First-principles data

Within r2SCAN meta-GGA, orthorhombic AgCu3 (001) (space group Imma) (slab thickness = 14.7 Å) is found to have a workfunction of 4.48 eV.
Within r2SCAN meta-GGA, monoclinic Ga8Al3 (space group C2/m) is found to have an E_form of 0.12 eV/atom.
Pd substituting for Si in 2H-SiC (space group P63mc) (1 in 24) was studied in evGW0@r²SCAN (remark: doubtful), where its theoretical widest band gap in the vicinity of the Fermi level equals 1.263 eV. In the lab, undoped SiC (2H, P63mc) shows a band gap of 3.3 eV (298 K, indirect, approximate).
Within r²SCAN+rVV10, orthorhombic Mg4SnSe5 (space group Imm2) is found to have a theoretical E_gap of 1.36 eV.
cubic Nb3Ga2C (space group P4132) was studied in GGA-PBEsol, where its atomic volume equals 14.4 Å³/atom.
Within r2SCAN meta-GGA, a Zn_Ga center (site 2 of 2) in rhombohedral ordered In1.5Ga0.5O3 (space group R-3) (1 of 4 replaced) is found to have a net μ_spin per cell of 1 μ_B and a largest local magnetic moment (spin contribution) of 0.125 μ_B.
hexagonal CoPdNi2 (11-20) (space group P-6m2) (slab thickness = 5.1 Å) was studied in vdW-DF-C09, where its total magnetic moment per atom equals 0.87 μB per atom.
Within SevenNet-0 (machine-learned potential), SrCa2Cu3O6 (space group C2/m) is found to have an atomic volume of 12.6 Å³/atom.